{"formula": "freestanding (100)-oriented antipolar Pbca HfO2 thin film with a thickness of 6 cation layers", "case": "indexing cell 10.0 Å × 5.2 Å × 5.0 Å, HCl uptake of 1 per 26 Å² per side", "xc": "one-shot HSE06 on r²SCAN+rVV10 orbitals and geometries", "remark": "this method missed its lab check; sensitive to the arrangement of H; the k-mesh can miss a band edge", "bulk-referenced ionization potential (average of the two surfaces) [eV]": 9.41}
{"formula": "a free-standing (-101) film of 8 cation layers cut from monoclinic (P21/c) ZrO2", "case": "with 1 NH3 taken up on each face per 35 Å² cell", "xc": "one-shot HSE06 on r²SCAN+rVV10 orbitals and geometries", "remark": "this method missed its lab check; sensitive to the arrangement of H; the k-mesh can miss a band edge", "bulk-referenced ionization potential (average of the two surfaces) [eV]": 6.36}
{"formula": "unsupported (-101) nanosheet comprising 8 cationic layers of m-Hf0.5Zr0.5O2 (P21/c)", "case": "interleaved Hf and Zr planes, each face modified by 3 replacement(s) of one O with 2 F per 35 Å² cell", "xc": "r²SCAN+rVV10", "remark": "the same calculation in HSE06 missed its lab check; the k-mesh can miss a band edge", "bulk-referenced ionization potential (average of the two surfaces) [eV]": 8.43}
{"formula": "free-standing (110) film of 7 cation layers cut from zinc blende (F-43m) AlN", "case": "Miller indices referred to a 4.4 × 4.4 × 4.4 Å cell, clean surface", "xc": "HSE06 on r²SCAN+rVV10 geometries", "remark": "this method missed its lab check; the k-mesh can miss a band edge", "bulk-referenced ionization potential (average of the two surfaces) [eV]": 6.93}